{"compound": "the gas-phase oxidative addition MoCp(CO)(NO) + CH3CH2I → Mo(C2H5)CpI(CO)(NO)", "method": "PW6B95-D3(BJ)//ωB97X-D3(BJ) (ωB97X-V for some structures)", "remark": "the same calculation in ωB97M-V missed its lab check on activation energies; backside and radical paths weren't searched", "activation enthalpy at 298 K (from separated reactants, singlet path) [kJ/mol]": -6.1}